Ti2NbWCo8 (space group Pmm2, orthorhombic) | GGA-PBEsol | formation energy: -0.22 eV/atom